{"formula": "CH3CH2CH2C adsorbate on the Co/Si-terminated CoSi2(110) facet", "xc": "RPBE//rev-vdW-DF2", "remark": "the same calculation in rev-vdW-DF2 missed its lab check", "formation energy (against CH4(g) and H2(g)) [eV]": 3.79}
{"formula": "incoming H atom adsorbed on Ir(211) with 1.8 CH2CHCH2 per nm² already on the surface", "case": "1.09 nm² cell", "xc": "rev-vdW-DF2", "remark": "this method missed its lab check on clean surfaces", "formation energy (against H2(g)) [eV]": -0.75, "change in adsorption energy from the clean surface (positive if weaker) [eV]": 0.02}
{"formula": "incoming O atom adsorbed on Rh(211) with 3.7 CHC per nm² already on the surface", "case": "1.07 nm² cell", "xc": "rev-vdW-DF2", "remark": "this method missed its lab check on clean surfaces", "formation energy (against H2O(g) and H2(g)) [eV]": 0.43, "change in adsorption energy from the clean surface (positive if weaker) [eV]": 0.33}
{"formula": "adsorbed SiF2I on the silicon-terminated (210) surface of HfSi (indexed with b < c < a)", "xc": "optB88-vdW//rev-vdW-DF2", "remark": "the same calculation in rev-vdW-DF2 missed its lab check", "formation energy (against HF(g), SiH4(g), HI(g) and H2(g)) [eV]": -4.99}
{"formula": "COOH adsorbed on Ru(10-15) precovered with 1.8 (EtCp) per nm²", "case": "1.69 nm² cell", "xc": "optB88-vdW//rev-vdW-DF2", "remark": "the same calculation in rev-vdW-DF2 missed its lab check on clean surfaces", "formation energy (against H2O(g), CH4(g) and H2(g)) [eV]": 0.59}
{"formula": "H interstitial near the amorphous La2O3/amorphous SiO2 interface", "case": "1.6 Å into the amorphous La2O3 from interface 1, bonded to 1 La + 1 O at charge +1, bonded to 3 La at charge -1, Fermi level at the VBM of amorphous La2O3, against H2 molecules", "xc": "HSE", "remark": "one site in one model; not converged with the cell's size; its depth differs with its charge; not checked against measurements", "formation energy (charge -1) [eV]": 3.66}
{"formula": "H at an interstitial site near the interface between the WSe2 monolayer and its amorphous Al2O3 overlayer", "case": "0.4 Å into the monolayer WSe2 from interface 2, bonded to 1 O at charge +1, bonded to 1 Al at charge -1, Fermi level at the VBM of monolayer WSe2, against H2 molecules", "xc": "HISS", "remark": "one site in one model; its depth differs with its charge; not checked against measurements", "formation energy (charge -1) [eV]": 2.57}
{"formula": "Hf(NH3)CpCl3 adsorbed on Hf/N-terminated HfN(100)", "xc": "r²SCAN+rVV10//rev-vdW-DF2", "remark": "the same calculation in rev-vdW-DF2 missed its lab check; an adsorbate's ring lies on the surface, and has nearly left its metal", "formation energy (against Hf(s), CH4(g), HCl(g), NH3(g) and H2(g)) [eV]": -4.46}
{"formula": "CH3C(O)CHC(CH2)O adsorbed on Al/Cu-terminated η2-CuAl(001) (axes b < c < a)", "xc": "RPBE//rev-vdW-DF2", "remark": "the same calculation in rev-vdW-DF2 missed its lab check", "formation energy (against CH4(g), H2O(g) and H2(g)) [eV]": 4.59}
{"formula": "N_i near the SiO2/Si3N4 interface", "case": "1.2 Å into the amorphous SiO2 from interface 1, bonded to 1 N at charge +3, bonded to 3 Si at charge -3, Fermi level at the VBM of amorphous Si3N4, against N2 molecules", "xc": "HSE", "remark": "one site in one model; includes a wider rearrangement of the stack; the defect moves or rebonds away from this site; not checked against measurements", "formation energy (charge -2) [eV]": 8.00}
{"formula": "Cl interstitial in amorphous Ga2O3", "case": "at a site where it rests at charge -1 as a chloride ion, with Cl bonded to Ga at 2.37 Å, Ga at 2.46 Å, Fermi level at the conduction band minimum, against ½Cl2", "xc": "DD-PBE0", "remark": "a learned potential made the glass; not checked against measurements; one site in one model; includes a lasting rearrangement of the glass", "formation energy (charge -1) [eV]": -2.00}
{"formula": "oxygen interstitial defect in amorphous In-Ga-Zn oxide of metal composition In:Ga:Zn = 4:2:3", "case": "at a site where it rests at charge 0 as a peroxide ion, with O bonded to Ga at 1.96 Å, Zn at 2.07 Å, and O bonded to Zn at 2.19 Å, In at 2.29 Å, In at 2.37 Å, Fermi level at the conduction band minimum, against ½O2", "xc": "HSE", "remark": "a learned potential made the glass; not checked against measurements, and a related check on crystals missed; one site in one model", "formation energy (charge -2) [eV]": -0.13}
{"formula": "interstitial O in amorphous In-Zn oxide (In:Zn = 2:1)", "case": "at a site where it rests at charge 0 as a peroxide ion, with O bonded to In at 2.21 Å, In at 2.27 Å, In at 2.27 Å, and O bonded to In at 2.09 Å, In at 2.36 Å, In at 2.64 Å, Fermi level at the conduction band minimum, against ½O2", "xc": "HISS", "remark": "a learned potential made the glass; not checked against measurements, and a related check on crystals missed; one site in one model; includes a lasting rearrangement of the glass", "formation energy (charge -2) [eV]": -1.50}
{"formula": "phosphorus occupying an indium lattice site near the interface of Al2O3 on In-terminated InP(001)", "case": "3.0 Å into the InP from interface 1, the upper cation-terminated (001) face of InP against Al2O3, at a site bonded to 4 P, Fermi level at the VBM of InP, against black P and tetragonal In", "xc": "HSE", "remark": "one site in one model; includes a wider rearrangement of the stack; a hybrid's energy for a metal is a doubtful reference; not checked against measurements", "formation energy (charge +2) [eV]": 0.92}
{"formula": "Ti(CH3NCH2)(N(CH3)2) adsorbed on Al-terminated Al3Ti(110) precovered with 8.6 C per nm²", "case": "1.4 nm² cell", "xc": "r²SCAN+rVV10//rev-vdW-DF2", "remark": "the same calculation in rev-vdW-DF2 missed its lab check on clean surfaces; the surface itself rearranges; the layer rearranges into a higher form than its reference, and a lower one may exist; the layer has a lower arrangement that the search missed; may include a further rebuilding of the surface", "formation energy (against Ti(s), CH4(g), NH3(g) and H2(g)) [eV]": 0.33}
{"formula": "interstitial O near the Si4O5N2/Si(001) interface", "case": "2.3 Å into the Si from interface 1, bonded to 2 Si at charge 0, Fermi level at the VBM of Si, against O2 molecules", "xc": "r²SCAN", "remark": "one site in one model; not checked against measurements", "formation energy (charge 0) [eV]": -3.25}
{"formula": "Ti(CH2) adsorbate on the Si/Ti-terminated Ti5Si3(0001) facet", "xc": "rev-vdW-DF2", "remark": "this method missed its lab check; the program warned about an electronic state", "formation energy (against Ti(s), CH4(g) and H2(g)) [eV]": 0.23}
{"formula": "H_i near the SiO2/4H-SiC(11-20) interface", "case": "6.8 Å into the 4H-SiC from interface 1, bonded to 1 C + 1 Si at charge +1, bonded to 4 Si at charge -1, Fermi level at the VBM of 4H-SiC, against H2 molecules", "xc": "r²SCAN", "remark": "one site in one model; its depth differs with its charge; not checked against measurements", "formation energy (charge -1) [eV]": 3.83}
{"formula": "atomic H adsorbed on Si-terminated IrSi(011) (axes b < a < c) precovered with 4.4 PF3 per nm²", "case": "1.57 nm² cell", "xc": "rev-vdW-DF2", "remark": "this method missed its lab check on clean surfaces", "formation energy (against H2(g)) [eV]": -0.33, "change in adsorption energy from the clean surface (positive if weaker) [eV]": 0.03}
{"formula": "Al(CH3)3Cl on Al-terminated Ni2Al3(10-11)", "xc": "RPBE//rev-vdW-DF2", "remark": "the same calculation in rev-vdW-DF2 missed its lab check; some starts fell apart, so it may be short-lived", "formation energy (against Al(s), CH4(g), HCl(g) and H2(g)) [eV]": 0.15}
{"formula": "atomic H coadsorbed with a pre-existing Ni adlayer (15.6 atoms nm⁻²) on Si-terminated NiSi2(111)", "case": "1.15 nm² cell", "xc": "optB88-vdW//rev-vdW-DF2", "remark": "the same calculation in rev-vdW-DF2 missed its lab check on clean surfaces", "formation energy (against H2(g)) [eV]": 0.06, "change in adsorption energy from the clean surface (positive if weaker) [eV]": 0.36}
{"formula": "an As vacancy near the interface of HfO2 on GaAs(110)", "case": "7.1 Å into the GaAs from interface 1, the upper (110) face of GaAs against HfO2, at a site bonded to 4 Ga, Fermi level at the VBM of GaAs, against grey As", "xc": "r²SCAN", "remark": "one site in one model; not checked against measurements", "formation energy (charge +3) [eV]": 3.84, "formation energy (charge +2) [eV]": 3.67, "formation energy (charge +1) [eV]": 3.17, "formation energy (charge 0) [eV]": 3.64, "formation energy (charge -1) [eV]": 4.01}
{"formula": "an O vacancy near the interface of orthorhombic HfO2(100) on amorphous SiO2", "case": "0.4 Å into the orthorhombic HfO2 from interface 2, at a site bonded to 2 Hf, Fermi level at the VBM of orthorhombic HfO2, against O2 molecules", "xc": "HSE", "remark": "one site in one model; not checked against measurements", "formation energy (charge +2) [eV]": -2.81, "formation energy (charge +1) [eV]": 1.89, "formation energy (charge 0) [eV]": 6.48, "formation energy (charge -1) [eV]": 11.90, "formation energy (charge -2) [eV]": 17.07}
{"formula": "interstitial Si near the interface of SiO2 on Si(001) (model 3)", "case": "1.0 Å into the amorphous SiO2 from interface 1, bonded to 3 O at charge +2, bonded to 1 H + 3 Si at charge 0, Fermi level at the VBM of Si, against Si", "xc": "r²SCAN", "remark": "one site in one model; includes a wider rearrangement of the stack; the defect moves or rebonds away from this site; not checked against measurements", "formation energy (charge 0) [eV]": 1.14}
{"formula": "H interstitial near the amorphous ZrO2/amorphous Al2O3 interface", "case": "0.3 Å into the amorphous Al2O3 from interface 2, bonded to 1 O at charge +1, bonded to 2 Zr at charge -1, Fermi level at the VBM of amorphous ZrO2, against H2 molecules", "xc": "r²SCAN", "remark": "one site in one model; the H stays a proton, with its electrons on the stack's own atoms; not checked against measurements", "formation energy (charge 0) [eV]": 2.29}
{"formula": "V_Ge near the SiO2/Si0.5Ge0.5(001) interface with Si0.5Ge0.5 coherently strained to Si", "case": "4.9 Å into the Si0.5Ge0.5 from interface 2, at a site bonded to 2 Ge + 2 Si, Fermi level at the VBM of Si0.5Ge0.5, against Ge", "xc": "r²SCAN", "remark": "one site in one model; not converged with the cell's size; not checked against measurements", "formation energy (charge +1) [eV]": 3.49, "formation energy (charge -1) [eV]": 3.11}
{"formula": "O interstitial near the HfO2/GaN(0001) interface", "case": "3.3 Å into the GaN from interface 1, the Ga face, (0001), of GaN against HfO2, bonded to 4 Ga at charge +2, bonded to 2 Ga + 1 N at charge 0, Fermi level at the VBM of GaN, against O2 molecules", "xc": "HISS", "remark": "one site in one model; includes a wider rearrangement of the stack; the defect moves or rebonds away from this site; not checked against measurements", "formation energy (charge +2) [eV]": -2.07, "formation energy (charge +1) [eV]": -0.30}
{"formula": "a Si vacancy near the interface of Si3N4 on Si(001)", "case": "3.8 Å into the Si from interface 1, at a site bonded to 4 Si, Fermi level at the VBM of Si, against Si", "xc": "HSE", "remark": "one site in one model; the defect moves or rebonds away from this site; includes a wider rearrangement of the stack; not converged with the cell's size; not checked against measurements", "formation energy (charge -2) [eV]": 4.68}
{"formula": "OC(O)CHCO(ads) on Pt(111)", "xc": "optB88-vdW//rev-vdW-DF2", "remark": "the same calculation in rev-vdW-DF2 missed its lab check", "formation energy (against H2O(g), CH4(g) and H2(g)) [eV]": 4.85}
{"formula": "In interstitial near the amorphous Al2O3/amorphous InGa3Zn2O8 interface", "case": "2.8 Å into the amorphous InGa3Zn2O8 from interface 1, bonded to 6 O at charge +3, bonded to 1 Ga + 3 O at charge +1, Fermi level at the VBM of amorphous InGa3Zn2O8, against tetragonal In", "xc": "HSE", "remark": "one site in one model; a hybrid's energy for a metal is a doubtful reference; not checked against measurements", "formation energy (charge +2) [eV]": -3.97, "formation energy (charge +1) [eV]": -1.44}
{"formula": "N on O's site in amorphous InGaZnO4", "case": "at an O site originally bonded to Ga at 1.88 Å, Ga at 1.96 Å, Zn at 2.08 Å, In at 2.28 Å, Fermi level at the conduction band minimum, against ½N2 and ½O2", "xc": "HSE", "remark": "a learned potential made the glass; not checked against measurements, and a related check on crystals missed; one site in one model; includes a lasting rearrangement of the glass", "formation energy (charge +1) [eV]": 5.17}
{"formula": "O vacancy in the vicinity of the a-Al2O3/a-HfO2 interface", "case": "1.9 Å into the amorphous HfO2 from interface 1, at a site bonded to 3 Hf, Fermi level at the VBM of amorphous HfO2, against O2 molecules", "xc": "HISS", "remark": "one site in one model; not checked against measurements", "formation energy (charge +1) [eV]": 2.35, "formation energy (charge 0) [eV]": 6.85, "formation energy (charge -1) [eV]": 12.06, "formation energy (charge -2) [eV]": 17.13}